Relaxed structures from a DFT study of a Si vacancy near the interface of HfO2/SiO2 on Si(001)

They can include metastable forms and reference structures, such as a clean host or a free molecule. Learned potentials proposed many of the starting structures, and made any amorphous part.

A periodic cell (H4Hf33O130Si121), relaxed in r2SCAN:
288
Lattice="10.8885 0 0 0 10.8885 0 1.0762 -0.3654 37.9438" pbc="T T T"
O 2.839 2.691 0.131
O 8.298 8.071 0.184
Si 4.019 3.814 0.278
Si 9.443 9.226 0.252
Si 1.574 1.696 0.398
Si 1.983 7.005 0.358
Si 4.081 9.347 0.41
Si 7.177 6.93 0.476
Si 7.491 1.753 0.551
Si 9.157 3.531 0.593
Si 0.217 8.096 1.529
Si 2.798 0.008 1.6
Si 5.653 2.73 1.64
Si 3.002 5.417 1.707
Si 5.607 8.145 1.73
Si 8.457 10.859 1.7
Si 0.076 2.713 1.84
Si 8.273 5.334 1.78
Si 4.247 1.33 2.96
Si 9.751 6.738 2.977
Si 1.502 9.479 2.986
Si 7.007 9.52 3.033
Si 1.533 4.108 3.057
Si 4.315 6.753 3.119
Si 9.757 1.241 3.182
Si 6.9 4.049 3.154
Si 5.597 -0.028 4.367
Si 8.318 2.643 4.436
Si 2.9 2.684 4.361
Si 0.174 5.432 4.423
Si 2.879 8.133 4.377
Si 8.369 8.102 4.353
Si 5.61 5.41 4.53
Si 0.224 10.778 4.484
Si 4.252 9.492 5.748
Si 1.584 1.312 5.774
Si 6.945 1.296 5.779
Si 4.21 4.024 5.797
Si 9.704 4.028 5.766
Si 1.521 6.787 5.767
Si 7.025 6.777 5.802
Si 9.7 9.426 5.778
Si 5.588 2.66 7.131
Si 11.082 2.662 7.118
Si 2.847 5.409 7.123
Si 5.617 8.14 7.125
Si 8.324 10.797 7.101
Si 2.917 -0.046 7.158
Si 8.358 5.378 7.157
Si 11.054 8.097 7.162
Si 9.706 1.265 8.433
Si 4.269 1.314 8.536
Si 1.52 4.045 8.507
Si 6.953 4.009 8.482
Si 9.715 6.729 8.536
Si 4.215 6.773 8.457
Si 1.53 9.469 8.504
Si 6.985 9.472 8.513
Si 11.026 -0.087 9.846
Si 8.33 2.589 9.779
Si 5.555 5.397 9.785
Si 5.652 -0.041 9.88
Si 2.904 2.708 9.866
Si 11.061 5.376 9.912
Si 2.887 8.119 9.877
Si 8.324 8.076 9.876
Si 1.504 1.319 11.137
Si 9.613 3.964 11.15
Si 6.895 6.703 11.177
Si 4.299 9.478 11.213
Si 7.034 1.289 11.269
Si 4.287 4.07 11.253
Si 1.55 6.746 11.278
Si 9.672 9.436 11.252
Si 2.973 0.068 12.449
Si 8.02 5.098 12.45
Si 10.969 2.608 12.491
Si 5.893 2.907 12.543
Si 10.984 8.041 12.614
Si 5.623 8.08 12.611
Si 2.961 5.444 12.675
Si 8.301 10.722 12.691
Si 1.436 4.018 13.759
Si 9.426 6.599 13.846
Si 1.603 9.531 13.755
Si 4.388 1.425 13.897
Si 9.634 1.275 13.972
Si 4.385 6.763 14.137
Si 6.927 9.361 14.143
O 8.472 2.193 14.743
Si 2.644 2.525 15.054
Si 10.803 5.199 15.08
Si 0.527 0.193 15.172
Si 3.265 8.718 15.24
Si 5.066 10.41 15.194
O 7.112 4.453 15.359
Si 6.254 5.877 15.531
Si 7.983 7.605 15.465
O 1.636 1.336 15.568
Si 8.316 3.41 15.813
O 9.773 4.154 15.858
H 0.7 5.998 16.055
O 3.079 3.354 16.392
H 5.391 -0.101 16.602
O 11.164 10.293 16.587
O 2.453 8.667 16.707
O 5.405 5.7 16.918
O 8.723 7.891 16.947
Si 1.24 9.388 17.544
Si 2.63 3.441 17.945
Si 7.89 2.888 18.052
O 1.104 4.023 18.084
O 10.031 5.907 18.056
Si 9.708 7.487 18.19
O 11.117 8.29 18.175
O 6.453 3.645 18.262
Si 5.344 4.821 18.265
O 2.736 1.959 18.572
O 3.819 4.358 18.59
O 9.308 3.463 18.685
Si 10.568 4.527 18.726
O 1.929 10.303 18.694
O 7.56 1.473 18.776
Si 2.088 0.816 19.507
O 5.878 5.773 19.454
O 8.962 7.765 19.638
O 0.601 1.37 19.878
O 6.714 10.122 19.927
Si 7.566 0.615 20.157
O 10.837 4.833 20.28
O 9.156 0.338 20.421
O 2.954 0.625 20.854
Si 6.414 5.268 20.899
Si 10.418 1.11 21.037
O 7.869 4.613 21.089
Si 9.217 8.048 21.224
Hf 6.052 8.86 21.277
O 7.065 1.307 21.532
O 5.332 4.194 21.492
O 10.416 8.995 21.533
O 6.429 6.73 21.621
O 3.308 5.806 21.668
Hf 9.757 4.537 21.844
O 10.071 2.488 21.895
O 4.21 8.281 21.903
O 9.348 6.654 22.105
O 1.605 7.751 22.125
O 7.896 8.663 22.057
O 2.87 3.198 22.164
Si 3.919 4.409 22.212
O 11.065 0.333 22.311
Si 3.064 7.234 22.369
O 5.448 10.327 22.53
Hf 3.16 1.084 22.767
Hf 0.728 9.278 23.091
O 11.325 4.88 23.161
O 2.615 10.007 23.264
Hf 7.622 6.71 23.386
Hf 6.614 0.929 23.452
O 4.922 1.999 23.544
O 1.61 1.862 23.723
O 6.509 5.064 23.834
Hf 10.461 1.583 23.942
O 3.867 4.638 23.867
O 8.433 2.04 23.958
O 8.896 4.93 23.966
O 3.386 7.25 24.042
O 5.92 7.676 24.108
Hf 4.487 9.249 24.104
Hf 1.868 3.875 24.18
O 11.511 7.875 24.636
Hf 10.467 6.089 24.749
O 10.66 10.643 24.711
O 8.788 7.528 24.82
O 6.261 10.228 24.837
O 3.742 0.384 25.036
Hf 7.533 3.655 25.014
Hf 5.071 5.971 24.996
O 11.02 3.116 25.251
O 6.609 1.731 25.499
O 1.413 5.526 25.48
Hf 4.571 2.241 25.688
O 2.743 3.046 25.894
O 5.615 4.054 25.937
Hf 2.195 7.369 26
O 3.748 8.829 26.008
O 6.742 6.306 26.33
O 3.791 6.075 26.511
O 8.632 9.812 26.518
O 9.821 6.033 26.621
Hf 6.851 -0.196 26.712
O 1.478 0.814 26.83
Hf 8.325 7.632 26.804
Hf 10.553 10.461 26.769
O 8.022 3.793 26.907
O 1.306 9.157 26.856
Hf 3.049 10.521 26.889
O 9.944 1.49 27.013
Hf 0.959 2.752 27.149
O 4.718 0.939 27.326
O 6.509 8.874 27.535
Hf 6.534 4.95 27.898
O 9.991 7.981 28.033
O 1.978 6.951 28.064
O 7.281 1.171 28.16
O 10.409 3.94 28.2
O 2.256 3.831 28.307
Hf 8.897 2.521 28.367
O 4.922 3.716 28.463
Hf 3.403 5.508 28.488
O 8.047 6.2 28.561
Hf 9.977 5.879 28.753
O 5.246 6.433 28.84
O 2.798 9.762 28.852
O 10.648 10.37 28.853
Hf 0.858 8.543 28.967
Hf 5.614 1.91 29.188
O 0.939 1.899 29.332
O 7.316 3.489 29.397
Hf 5.772 8.378 29.367
O 5.425 10.532 29.654
O 3.738 1.542 29.874
O 11.099 6.959 30.106
Hf 2.37 3.003 30.183
O 9.292 1.899 30.262
O 7.386 8.236 30.344
O 2.917 5.145 30.37
Hf 3.62 10.401 30.512
Hf 10.914 0.516 30.568
O 9.549 4.684 30.738
O 4.42 8.51 30.879
O 0.933 9.387 30.873
O 5.864 2.516 31.229
Hf 7.941 3.259 31.386
O 1.955 0.88 31.586
O 1.068 3.711 31.644
Si 7.717 8.421 31.915
Si 10.588 4.523 31.956
O 3.516 3.403 32.051
O 7.074 4.939 32.058
Hf 11.171 7.889 32.125
O 2.401 7.235 32.246
O 9.179 7.857 32.172
O 9.892 0.104 32.257
O 7.469 9.967 32.291
Hf 2.525 5.206 32.444
Si 4.839 2.614 32.499
O 7.823 1.72 32.617
O 11.243 5.836 32.617
O 6.511 7.603 32.734
O 3.208 9.854 32.691
Si 8.42 0.257 32.902
O 4.259 1.131 32.864
O 4.726 5.963 32.922
Hf 4.058 7.974 32.947
Si 2.745 0.491 32.979
O 9.769 3.604 33.056
Si 6.376 5.952 33.071
O 5.436 3.321 33.842
O 11.183 8.726 33.925
O 1.913 0.786 34.294
O 2.444 5.198 34.404
O 8.271 0.066 34.525
O 7.177 5.84 34.488
Si 9.979 3.439 34.718
O 3.417 7.617 34.805
O 11.504 2.888 35.064
O 8.785 2.507 35.246
O 9.247 7.458 35.231
O 3.48 2.528 35.32
O 9.628 4.911 35.275
Si 10.744 8.129 35.35
Si 1.946 1.953 35.431
Si 5.107 2.786 35.364
Si 2.441 6.45 35.425
Si 7.809 1.235 35.539
O 6.196 1.56 35.497
Si 8.472 6.054 35.458
O 11.82 6.976 35.708
O 5.427 3.777 36.622
O 10.787 9.198 36.605
O 1.845 1.249 36.888
O 2.853 5.862 36.887
O 8.144 0.759 37.037
O 7.838 5.973 36.953
H 5.811 9.555 37.146
H 10.717 3.59 37.208
O 4.073 7.85 37.877

A periodic cell (H4Hf33O130Si121, charge -1, net moment 1 μB), relaxed in r2SCAN:
288
Lattice="10.8885 0 0 0 10.8885 0 1.0762 -0.3654 37.9438" pbc="T T T"
O 2.867 2.725 0.113
O 8.326 8.112 0.161
Si 4.046 3.851 0.281
Si 9.472 9.266 0.252
Si 1.605 1.731 0.41
Si 2.012 7.046 0.371
Si 4.109 9.383 0.408
Si 7.21 6.973 0.482
Si 7.52 1.795 0.564
Si 9.19 3.575 0.595
Si 0.25 8.145 1.538
Si 2.836 0.048 1.606
Si 8.494 0.015 1.707
Si 5.686 2.777 1.651
Si 3.038 5.46 1.714
Si 5.641 8.194 1.731
Si 0.113 2.763 1.842
Si 8.317 5.387 1.78
Si 4.278 1.375 2.973
Si 9.788 6.792 2.994
Si 1.539 9.53 2.996
Si 7.04 9.57 3.041
Si 1.568 4.154 3.067
Si 4.354 6.803 3.123
Si 9.796 1.292 3.186
Si 6.944 4.108 3.153
Si 5.636 0.024 4.381
Si 2.935 2.735 4.376
Si 8.37 2.711 4.436
Si 0.218 5.486 4.438
Si 2.922 8.187 4.385
Si 8.405 8.162 4.368
Si 5.656 5.466 4.531
Si 0.266 10.837 4.493
Si 1.617 1.37 5.798
Si 6.984 1.379 5.767
Si 4.254 4.084 5.798
Si 9.757 4.083 5.794
Si 1.572 6.841 5.778
Si 7.066 6.829 5.814
Si 4.294 9.54 5.77
Si 9.736 9.5 5.789
Si 8.366 0.019 7.093
Si 5.638 2.736 7.135
Si 2.909 5.468 7.137
Si 5.664 8.182 7.149
Si 2.96 0.016 7.173
Si 0.255 2.733 7.169
Si 8.396 5.433 7.174
Si 11.09 8.151 7.153
Si 4.322 1.393 8.536
Si 9.719 1.37 8.476
Si 6.984 4.079 8.517
Si 4.284 6.793 8.505
Si 9.761 6.787 8.537
Si 1.564 9.515 8.493
Si 7.038 9.567 8.476
Si 1.617 4.115 8.558
Si 11.056 -0.026 9.816
Si 8.365 8.179 9.823
Si 5.692 0.023 9.855
Si 8.349 2.709 9.861
Si 3.048 2.804 9.939
Si 5.637 5.45 9.894
Si 11.094 5.421 9.923
Si 2.923 8.158 9.864
Si 1.546 1.397 11.057
Si 9.586 4.155 11.23
Si 6.989 6.861 11.174
Si 4.318 9.55 11.166
Si 9.723 9.481 11.226
Si 7.055 1.312 11.282
Si 1.595 6.786 11.27
Si 4.473 4.097 11.47
Si 2.931 0.083 12.384
Si 10.99 2.657 12.376
Si 8.101 5.438 12.6
Si 11.076 8.138 12.603
Si 5.622 8.187 12.576
Si 8.32 10.734 12.65
Si 2.969 5.482 12.701
Si 5.882 2.603 12.869
Si 1.406 4.02 13.722
Si 1.635 9.601 13.737
Si 9.749 1.25 13.837
Si 9.546 6.82 13.837
Si 4.238 1.285 13.928
O 6.955 2.934 14.12
Si 4.288 6.936 14.09
Si 6.931 9.424 14.146
Si 8.367 2.721 14.937
Si 10.558 5.05 14.915
Si 2.564 2.508 15.033
Si 0.517 0.2 15.126
Si 3.224 8.764 15.23
Si 5.037 10.378 15.248
O 9.259 4.059 15.265
Si 6.137 6.066 15.29
Si 7.99 7.66 15.428
O 1.522 1.392 15.64
H 11.199 5.469 16.171
O 3.078 3.335 16.345
O 7.991 2.104 16.407
O 11.089 10.269 16.519
H 5.334 -0.074 16.646
O 2.385 8.655 16.69
O 5.441 5.751 16.787
O 8.644 7.89 16.974
Si 1.169 9.393 17.495
Si 7.865 2.716 17.891
Si 2.658 3.446 17.895
O 6.537 3.64 17.869
O 1.132 4.038 18.058
Si 5.424 4.792 18.066
O 10.009 5.906 18.081
Si 9.657 7.481 18.176
O 11.054 8.308 18.171
O 9.299 3.412 18.296
O 3.906 4.33 18.483
O 2.731 1.982 18.582
Si 10.527 4.46 18.6
O 1.855 10.332 18.642
O 7.476 1.557 18.945
O 5.987 5.62 19.344
Si 2.057 0.824 19.472
O 8.926 7.746 19.645
O 0.579 1.384 19.889
O 6.699 10.105 19.974
Si 7.554 0.594 20.222
O 10.698 4.606 20.197
O 9.15 0.298 20.428
O 2.92 0.592 20.826
Si 6.4 5.185 20.835
Si 10.413 1.068 21.044
O 7.838 4.516 21.11
Si 9.182 7.993 21.225
Hf 6.026 8.806 21.274
O 5.289 4.148 21.446
O 7.087 1.243 21.625
O 6.395 6.654 21.557
O 10.358 8.952 21.584
O 3.265 5.762 21.659
Hf 9.726 4.467 21.827
O 10.036 2.418 21.939
O 4.18 8.232 21.893
O 9.325 6.582 22.082
O 1.574 7.713 22.122
O 7.854 8.579 22.073
O 2.842 3.154 22.152
Si 3.891 4.366 22.188
O 11.082 0.289 22.307
Si 3.032 7.191 22.362
O 5.427 10.267 22.55
Hf 3.133 1.039 22.735
O 11.302 4.833 23.145
Hf 0.706 9.239 23.099
Hf 7.585 6.636 23.349
O 2.603 9.965 23.263
Hf 6.585 0.858 23.502
O 4.891 1.941 23.552
O 1.601 1.818 23.729
O 3.843 4.593 23.848
O 6.475 5 23.828
Hf 10.444 1.54 23.947
O 8.416 1.977 24.012
O 8.866 4.871 23.971
O 3.351 7.205 24.038
O 5.888 7.609 24.078
Hf 4.457 9.195 24.107
Hf 1.846 3.831 24.168
O 11.48 7.832 24.64
Hf 10.436 6.042 24.731
O 10.645 10.596 24.716
O 8.744 7.464 24.795
O 6.229 10.155 24.871
Hf 7.509 3.604 25.015
Hf 5.043 5.916 24.988
O 3.721 0.329 25.058
O 11.003 3.071 25.25
O 6.573 1.676 25.524
O 1.383 5.482 25.469
Hf 4.536 2.191 25.691
O 2.717 3.014 25.896
O 5.588 4.006 25.94
Hf 2.164 7.321 26
O 3.72 8.774 26.014
O 6.71 6.267 26.327
O 3.762 6.026 26.507
O 8.609 9.775 26.515
O 9.798 6.001 26.61
Hf 6.826 -0.238 26.735
O 1.46 0.776 26.841
Hf 8.303 7.588 26.783
Hf 10.53 10.422 26.775
O 7.999 3.756 26.908
O 1.285 9.12 26.859
Hf 3.028 10.474 26.893
O 9.928 1.453 27.024
Hf 0.945 2.717 27.15
O 4.69 0.905 27.344
O 6.493 8.83 27.547
Hf 6.514 4.917 27.896
O 9.974 7.95 28.02
O 1.95 6.91 28.063
O 7.265 1.137 28.175
O 10.393 3.912 28.196
O 2.242 3.797 28.314
Hf 8.881 2.492 28.372
O 4.905 3.687 28.475
Hf 3.385 5.476 28.493
O 8.029 6.171 28.552
Hf 9.962 5.854 28.747
O 5.228 6.402 28.843
O 2.779 9.721 28.859
O 10.628 10.338 28.862
Hf 0.839 8.513 28.969
Hf 5.597 1.882 29.196
O 0.929 1.87 29.341
O 7.305 3.466 29.4
Hf 5.764 8.343 29.38
O 5.409 10.498 29.657
O 3.726 1.512 29.889
O 11.076 6.937 30.105
Hf 2.359 2.977 30.194
O 9.282 1.877 30.265
O 2.9 5.12 30.376
O 7.38 8.217 30.357
Hf 3.603 10.369 30.517
Hf 10.903 0.491 30.576
O 9.544 4.663 30.734
O 4.407 8.48 30.883
O 0.925 9.363 30.876
O 5.854 2.499 31.232
Hf 7.932 3.244 31.39
O 1.945 0.858 31.597
O 1.058 3.687 31.652
Si 7.714 8.405 31.927
Si 10.58 4.504 31.956
O 3.509 3.385 32.059
O 7.071 4.928 32.063
Hf 11.169 7.87 32.135
O 9.175 7.841 32.18
O 9.885 0.092 32.267
O 2.398 7.214 32.251
O 7.468 9.951 32.308
Si 4.834 2.599 32.508
Hf 2.518 5.186 32.46
O 7.813 1.704 32.617
O 11.239 5.816 32.615
O 6.505 7.589 32.742
O 3.206 9.838 32.693
Si 8.414 0.246 32.918
O 4.257 1.115 32.87
O 4.726 5.946 32.934
Si 2.743 0.476 32.988
Hf 4.056 7.955 32.955
O 9.758 3.595 33.057
Si 6.377 5.937 33.084
O 5.443 3.313 33.84
O 11.19 8.724 33.919
O 1.921 0.78 34.307
O 2.443 5.203 34.417
O 8.266 0.068 34.54
O 7.187 5.835 34.494
Si 9.981 3.44 34.724
O 3.415 7.619 34.807
O 11.508 2.885 35.053
O 8.783 2.512 35.241
O 9.254 7.468 35.221
O 3.486 2.539 35.309
O 9.636 4.917 35.269
Si 1.955 1.957 35.438
Si 5.114 2.796 35.373
Si 2.441 6.456 35.441
Si 10.75 8.142 35.355
O 6.198 1.565 35.507
Si 8.482 6.063 35.467
Si 7.811 1.242 35.557
O 11.818 6.98 35.707
O 5.443 3.802 36.611
O 10.809 9.223 36.592
O 1.865 1.268 36.898
O 2.864 5.891 36.902
O 7.859 5.998 36.961
O 8.16 0.784 37.053
H 5.83 9.588 37.136
H 10.743 3.621 37.201
O 4.104 7.882 37.866

A periodic cell (H4Hf33O130Si121, charge -1, net moment 1 μB), relaxed in r2SCAN:
288
Lattice="10.8885 0 0 0 10.8885 0 1.0762 -0.3654 37.9438" pbc="T T T"
O 2.846 2.686 0.121
O 8.313 8.062 0.18
Si 4.027 3.808 0.291
Si 9.453 9.222 0.269
Si 1.583 1.692 0.414
Si 1.994 7.007 0.375
Si 4.092 9.345 0.435
Si 7.19 6.927 0.497
Si 7.499 1.751 0.568
Si 9.166 3.531 0.612
Si 2.807 0.006 1.625
Si 0.229 8.096 1.551
Si 5.657 2.723 1.657
Si 3.013 5.415 1.721
Si 8.465 10.857 1.718
Si 8.287 5.333 1.806
Si 5.62 8.144 1.753
Si 0.089 2.714 1.857
Si 4.254 1.327 2.993
Si 9.767 6.742 3.011
Si 1.512 9.48 3.014
Si 1.546 4.108 3.08
Si 4.325 6.751 3.14
Si 7.019 9.521 3.062
Si 9.766 1.243 3.201
Si 6.906 4.041 3.171
Si 5.609 -0.031 4.405
Si 2.909 2.688 4.394
Si 2.892 8.134 4.407
Si 8.383 8.111 4.389
Si 8.325 2.641 4.463
Si 0.196 5.435 4.457
Si 5.625 5.407 4.548
Si 0.232 10.783 4.51
Si 1.582 1.321 5.807
Si 6.963 1.288 5.822
Si 4.233 4.025 5.826
Si 9.703 4.039 5.789
Si 1.547 6.789 5.813
Si 7.036 6.775 5.826
Si 9.712 9.441 5.819
Si 4.265 9.484 5.79
Si 11.061 2.672 7.147
Si 2.929 -0.033 7.182
Si 5.62 2.674 7.166
Si 2.89 5.411 7.167
Si 8.373 5.395 7.195
Si 5.635 8.119 7.168
Si 11.063 8.103 7.196
Si 8.331 10.789 7.171
Si 9.679 1.303 8.505
Si 6.982 4.027 8.533
Si 1.519 4.057 8.505
Si 4.278 6.74 8.541
Si 1.541 9.48 8.524
Si 4.294 1.323 8.55
Si 9.715 6.756 8.592
Si 6.999 9.426 8.578
Si 2.92 2.743 9.842
Si 11.019 -0.075 9.861
Si 5.691 -0.028 9.891
Si 8.307 2.634 9.893
Si 5.622 5.361 9.919
Si 11.089 5.401 9.923
Si 2.918 8.128 9.882
Si 8.316 8.036 10.014
Si 1.554 1.319 11.085
Si 9.678 4.016 11.207
Si 4.332 9.486 11.198
Si 6.921 1.36 11.344
Si 4.308 3.989 11.299
Si 1.566 6.788 11.284
Si 9.65 9.505 11.316
Si 6.961 6.596 11.426
Si 2.965 0.046 12.414
Si 11.079 2.625 12.441
Si 3.018 5.483 12.617
Si 5.646 8.138 12.643
Si 11.064 8.162 12.633
Si 8.276 -0.028 12.734
Si 5.747 2.834 12.745
Si 8.453 5.266 12.794
Si 1.553 4.043 13.702
Si 1.602 9.632 13.749
Si 4.305 1.328 13.856
Si 9.74 1.379 13.956
Si 9.722 6.82 14.028
O 8.129 4.243 14.096
Si 4.226 6.96 14.112
Si 6.949 9.438 14.168
Si 2.657 2.499 15.029
Si 0.524 0.252 15.148
Si 8.891 3.211 15.111
Si 11.076 5.252 15.124
Si 3.198 8.816 15.229
Si 5.044 10.415 15.22
Si 6.065 6.226 15.353
Si 8.006 7.69 15.466
O 1.582 1.407 15.633
O 10.088 4.096 15.821
H 1.039 5.894 16.155
O 7.955 2.68 16.343
O 3.123 3.342 16.357
O 11.108 10.32 16.547
H 5.342 -0.047 16.622
O 2.396 8.69 16.704
O 5.545 5.581 16.777
O 8.633 7.926 17.014
Si 1.182 9.427 17.51
Si 2.659 3.458 17.894
Si 7.861 2.812 17.954
O 10.051 5.927 17.987
O 1.129 4.026 18.057
O 6.468 3.586 18.233
Si 5.399 4.792 18.157
Si 9.683 7.493 18.179
O 11.064 8.339 18.177
O 9.276 3.455 18.474
O 3.859 4.389 18.513
O 2.762 1.997 18.58
Si 10.542 4.5 18.596
O 1.877 10.347 18.663
O 7.592 1.429 18.753
O 5.926 5.747 19.363
Si 2.078 0.848 19.473
O 8.964 7.714 19.658
O 0.6 1.416 19.873
O 6.735 10.095 19.924
Si 7.582 0.595 20.137
O 10.744 4.75 20.183
O 9.169 0.321 20.426
O 2.94 0.62 20.826
Si 6.41 5.247 20.825
Si 10.429 1.107 21.025
O 7.86 4.592 21.071
Si 9.213 8.018 21.229
Hf 6.053 8.829 21.25
O 5.315 4.191 21.434
O 7.069 1.288 21.512
O 3.287 5.797 21.649
O 6.414 6.698 21.576
O 10.387 8.988 21.562
Hf 9.752 4.518 21.794
O 10.06 2.469 21.901
O 4.206 8.266 21.896
O 2.862 3.189 22.137
O 9.359 6.625 22.113
O 1.597 7.748 22.112
O 7.88 8.617 22.058
Si 3.913 4.4 22.176
O 11.095 0.33 22.293
Si 3.054 7.224 22.355
O 5.46 10.296 22.512
Hf 3.146 1.075 22.729
O 11.316 4.861 23.131
Hf 0.728 9.275 23.085
O 2.622 9.999 23.251
Hf 6.608 0.908 23.425
Hf 7.604 6.669 23.355
O 4.912 1.973 23.518
O 1.613 1.857 23.713
O 3.865 4.622 23.837
O 6.491 5.03 23.82
Hf 10.459 1.579 23.925
O 8.427 2.011 23.954
O 8.882 4.902 23.961
O 3.372 7.234 24.029
O 5.909 7.643 24.087
Hf 4.486 9.231 24.085
Hf 1.865 3.868 24.155
O 11.498 7.868 24.624
Hf 10.453 6.076 24.715
O 10.662 10.638 24.699
O 8.764 7.5 24.795
O 6.256 10.207 24.824
O 3.74 0.366 25.038
Hf 7.526 3.633 25.001
Hf 5.059 5.947 24.982
O 11.017 3.103 25.237
O 6.595 1.711 25.481
O 1.4 5.517 25.451
Hf 4.559 2.219 25.668
O 2.737 3.042 25.878
O 5.605 4.035 25.932
Hf 2.183 7.355 25.985
O 3.74 8.811 25.994
O 6.729 6.293 26.321
O 3.777 6.056 26.497
O 8.632 9.799 26.499
O 9.819 6.028 26.599
Hf 6.852 -0.205 26.694
O 1.48 0.804 26.826
Hf 8.321 7.614 26.78
O 1.304 9.147 26.847
Hf 10.552 10.451 26.758
O 8.014 3.779 26.896
Hf 3.05 10.505 26.88
O 9.944 1.479 27.008
Hf 0.96 2.743 27.134
O 4.711 0.936 27.322
O 6.505 8.871 27.527
Hf 6.529 4.939 27.886
O 9.988 7.971 28.018
O 7.277 1.163 28.146
O 1.968 6.937 28.051
O 10.407 3.933 28.185
O 2.255 3.822 28.298
Hf 8.895 2.513 28.359
O 4.919 3.714 28.468
Hf 3.4 5.5 28.482
O 8.046 6.188 28.545
Hf 9.978 5.873 28.737
O 5.241 6.431 28.828
O 2.798 9.748 28.848
O 10.646 10.36 28.845
Hf 0.853 8.533 28.959
Hf 5.611 1.901 29.182
O 0.938 1.893 29.328
O 7.316 3.481 29.39
Hf 5.771 8.374 29.361
O 5.424 10.529 29.651
O 3.736 1.535 29.87
O 11.093 6.952 30.096
Hf 2.369 2.998 30.178
O 9.29 1.889 30.252
O 7.383 8.228 30.341
O 2.91 5.14 30.363
Hf 3.618 10.394 30.509
Hf 10.913 0.508 30.562
O 9.553 4.673 30.731
O 4.423 8.505 30.875
O 0.93 9.378 30.867
O 5.864 2.511 31.225
Hf 7.941 3.254 31.382
O 1.953 0.872 31.584
O 1.07 3.703 31.642
Si 7.719 8.414 31.912
O 3.52 3.401 32.044
Si 10.589 4.514 31.953
O 7.079 4.933 32.063
Hf 11.174 7.884 32.129
O 2.404 7.229 32.242
O 9.182 7.85 32.162
O 9.894 0.1 32.253
O 7.475 9.96 32.29
Hf 2.528 5.199 32.447
Si 4.84 2.609 32.499
O 7.825 1.713 32.607
O 11.246 5.83 32.608
O 6.517 7.596 32.735
O 3.207 9.848 32.685
Si 8.423 0.252 32.904
O 4.258 1.125 32.854
O 4.732 5.959 32.922
Hf 4.06 7.967 32.948
Si 2.744 0.486 32.978
O 9.773 3.599 33.056
Si 6.382 5.946 33.078
O 5.438 3.313 33.842
O 11.178 8.72 33.924
O 1.916 0.781 34.294
O 2.452 5.2 34.403
O 8.274 0.064 34.524
O 7.181 5.837 34.495
Si 9.984 3.435 34.723
O 3.419 7.616 34.801
O 11.509 2.881 35.062
O 8.787 2.503 35.236
O 9.248 7.454 35.23
O 3.485 2.522 35.313
O 9.631 4.908 35.272
Si 1.952 1.945 35.44
Si 5.112 2.781 35.372
Si 2.446 6.449 35.433
Si 10.745 8.127 35.358
Si 7.815 1.231 35.548
O 6.201 1.553 35.493
Si 8.475 6.05 35.473
O 11.822 6.969 35.697
O 5.434 3.77 36.625
O 10.795 9.19 36.612
O 1.855 1.242 36.894
O 2.86 5.871 36.892
O 8.157 0.763 37.042
O 7.849 5.968 36.966
H 10.714 3.582 37.218
H 5.819 9.556 37.168
O 4.087 7.848 37.885
